compound  symmetry  system  functional  remark  result  experiment
TaNbW2Mo2  Amm2, orthorhombic  +1.6% biaxial strain in the (100) plane, other dimensions held  MACE-MPA-0 (machine-learned potential)  -  strain energy per atom 17.84 meV atom⁻¹; average in-plane stress (tensile positive) 10.26 GPa  -
zirconium ditelluride  P-3m1, trigonal  on the lattice of RhTe2  vdW-DF  doubtful: it relaxed to a cell whose proportions differ from the given one's by over 8%  DOS within ~0.2 eV of EF 0.273 states/eV per atom; avg. Fermi velocity vF 3.957 10⁵ m/s  -
Fe3Pt2Ni3  P4mm  -3% uniaxial strain along [110]  PBEsol  -  DOS within ~0.2 eV of EF 0.889 states/eV per atom; spin polarization near the Fermi level -39.73 %; maximum atom-resolved spin moment 2.801 μ_B; strain energy per atom 11.45 meV atom⁻¹; stress along the uniaxial loading direction (positive for tension) -10.27 GPa  -
bcc Fe  Im-3m  -3% biaxial strain in the (001) plane  PBE  -  crystal density 8.395 g/cm³; mean distance to the closest neighbouring atom 2.432 angstrom; shortest center-to-vertex distance in the Fe coordination polyhedron 2.432 angstrom; maximum first-shell bond length around iron 2.432 angstrom; strain perpendicular to the (001) plane 3.737 %  unstrained Fe (Im-3m): density 7.8 g/cm³ (99.98% pure)
ordered Mg0.2Cd0.8Ag  P4/mmm, tetragonal  -  r2SCAN  -  volume 19 Å³ per atom  -
BaTiO3  Amm2  -1% biaxial strain in the (001) plane  PBE  -  computed direct band gap 2.845 eV  unstrained BaTiO3 (P4mm): smallest direct gap 3.05 eV (298 K, optical absorption)
MgCdZn2O4  Amm2, orthorhombic  -1.6% uniaxial strain along [010]  PET-OMat-S (machine-learned potential)  -  lowest zone-center optical phonon frequency (negative if imaginary) 50.29 cm⁻¹  -
Cd4STe3  Pmm2  -  PBE0  -  computed direct band gap 2.071 eV  -